hybrid DFT (HSE06) predicts that Cl5 Cu1 K4 (P2/c) has a calculated minimum direct energy gap of 4.74 eV.
DFT (r2SCAN) predicts that Ca2 Hf1 O4(110) (P4_122) has an ionization potential (IP) of 5.10 eV.
r²SCAN+rVV10 predicts that O48 Si21 V2 Zn1 (C2) has a calculated band gap of 2.62 eV.
DFT (r2SCAN) gives C3 Mo2 Tc2(0001) (P-6m2) a γ_surf of 3.28 J/m^2.
the study of adsorption in HSE06 (starting from r²SCAN's structures) gives the (401) surface of LiSr2Zn2GaN4 (C2/m) (remark: at this coverage) a hybrid-DFT (HSE06) adsorption energy for *H of -0.24 eV.
DFT (r2SCAN) predicts that Be1 W2 (I4/mcm) has a magnetic moment per atom of 0.00 μB per atom.
DFT (r2SCAN) predicts that Ni4 Si2 Zr1 (P4_2/mnm) has an E_form of -0.67 eV/atom.
DFT (r2SCAN) predicts that As6 Cd1 Hf1 O24 Sc4 (Imm2) has an E_form of -2.30 eV/atom.
DFT (r2SCAN) gives Al1 Re2 (I4/mmm) a shear modulus of 154 GPa and an elastic modulus (E) of 389 GPa.
hybrid DFT (HSE06) predicts that ordered Cd0.2Zn0.8O (Pna2_1) has a magnetic moment per atom of 0.00 μB per atom.
DFT (r2SCAN) gives As1 Co3 Ga2 Ta2 W1(301) (C222) (nonmagnetic calculation) a WF of 4.48 eV.
r²SCAN+rVV10 predicts that ordered Mg0.5Cd0.5Se0.5S0.5 (P3m1) has an E_form of -1.15 eV/atom.